(010)-oriented K2ZrTe3 surface (P2_1/c) by r2SCAN+rVV10 => IP 2.83 eV
Ba3PbTe4 (Pmmm), (102) surface by r2SCAN+rVV10 => IP 4.62 eV
(213)-oriented tetragonal mercuric oxide surface by r²SCAN => IP 6.02 eV
(100)-oriented beta-Ca3Al2N4 surface by r²SCAN => IP 2.11 eV
LiSrAgSiS4 (I-4), (100) surface by r²SCAN => IP 5.87 eV
(001)-oriented Na2TaNiSe4 surface (C2/c) by r2SCAN+rVV10 => IP 4.21 eV
(101)-oriented Sr3Al2As4 surface (C2/c) by r²SCAN => IP 4.00 eV
PbGeS2 (P21/m), (100) surface by r2SCAN+rVV10 => IP 4.17 eV
CaNb2O4 (Pbcm), (010) surface by r²SCAN => IP 2.25 eV
lithium oxalate (Li2C2O4) (P2_1/c), (10-2) facet by r²SCAN => IP 6.85 eV
(010)-oriented YAl3N4 surface (Cm) by r²SCAN => IP 4.21 eV
(101)-oriented K2GeSe3 surface (P-1) by r2SCAN+rVV10 => IP 4.91 eV